a-In-Ga-O (cation ratio In:Ga = 1:5), In atom (with a share of the trapped electrons; neighbours O at 2.16, 2.19, 2.48 and 2.56 Å; nearest metal Ga at 2.61 Å; 1.82 Å from the defect) at an O vacancy holding one H (charge -1; as H on metal; the missing O was bonded to 3 Ga; nearest metals Ga at 1.6 Å, In at 1.8 Å, Ga at 2.1 Å, Ga at 3.1 Å and Ga at 3.4 Å) / HSE06 ΔSCF on r2SCAN geometries (remark: not checked against measurements; a learned potential made the glass; metals trap two of the electrons, and in HSE06 such forms are almost never as stable as charge +1; without the cell's charged background, about 0.2 eV higher per unit of positive charge) / core-level In 3d binding-energy shift (relative to its element's mean in the defect-free film): -0.66 eV
CsCl-type IrAl, averaged over orientations, single crystal with fully diffuse surfaces / r2SCAN + a Boltzmann size-effect model (remark: not checked against measurements; its bulk resistivity comes from a calculation that missed its lab check) / thin-film resistivity at 295 K (5 nm thick): 23.7 μΩ cm / thin-film resistivity at 295 K (10 nm thick): 15.1 μΩ cm / thin-film resistivity at 295 K (20 nm thick): 10.1 μΩ cm / thin-film resistivity at 295 K (50 nm thick): 6.42 μΩ cm
defect complex of an oxygen vacancy and an added sulfur atom near the a-Al2O3/a-InGaZnO4 heterointerface, 5.1 Å into the amorphous Al2O3 from interface 1 / HSE (remark: one site in one model; this method missed its lab check) / isotropic S-33 hyperfine coupling of the atom with the most spin (charge state +1): 105.4 MHz
reaction CH3NH* → CH3* + NH* on Si/Ti-terminated C54-TiSi2(131) (axes a < b < c) / optB88-vdW//rev-vdW-DF2 (remark: the same calculation in rev-vdW-DF2 missed its lab check) / activation barrier from the adsorbed reactant: 1.25 eV
gas-phase reaction Ti(NMe2)3(OEt) → Ti(NMe2)3(OH) + C2H4 / CCSD(T)//PBE0-D3(BJ) (remark: not checked against measurements) / activation enthalpy at 298 K (one step): 273.0 kJ/mol
clean Ru(0001), bis(cyclopentadienyl)ruthenium adsorbed on a full inhibitor layer of trimethoxy(propyl)silane (bound by Si(nPr)(OMe)3 → SiC6H15O3* + ½ H2; 1.9 per nm²), 1.57 nm² cell / transition-state theory on r2SCAN+rVV10 (remark: not checked against measurements; with estimated vibrations) / Arrhenius activation energy of molecular desorption (250 °C): 0.62 eV / log10 of the prefactor of molecular desorption in s⁻¹ (250 °C): 16.3 / log10 of the rate constant of molecular desorption in s⁻¹ (150 °C): 8.9 / log10 of the rate constant of molecular desorption in s⁻¹ (250 °C): 10.3 / log10 of the rate constant of molecular desorption in s⁻¹ (350 °C): 11.3
gas-phase reaction BCl2(OSiH3) → BCl(OSiH3) + Cl / PBE0-D3(BJ) / B-Cl distance to the leaving ligand in the reactant: 1.765 Å / total Wiberg-Mayer bond order to the leaving ligand: 1.13 / relaxed force constant of the bond that breaks: 321 N/m / Bader charge on the leaving ligand in the reactant: -0.71 e / electronic dissociation energy to unrelaxed fragments: 504 kJ/mol
beta-Si3N4, O–Hf complex (O_N–Hf_Si), charge -3, C1 but nearly Cs symmetry, atom: the defect's O, with 1 Si and 1 Hf as neighbours / HSE06 at r2SCAN's lattice / single-atom (Einstein) wavenumber (stiffest axis, with all other atoms held): 826 cm-1